Computed values

Compound  Space group  Functional  Average distance from Br to its 3 nearest neighbors [Å]  Average distance from I to its 3 nearest neighbors [Å]
ordered YOI0.75Br0.25  Cm  r²SCAN+D3(BJ)  2.929  3.126